We ran r2SCAN+rVV10 on trigonal Fr₃H₂I (space group P3̄m1) and found that its mean Bader charge (Fr) is 0.78 e, its mean Bader charge (H) is -0.76 e and its mean Bader charge (I) is -0.80 e.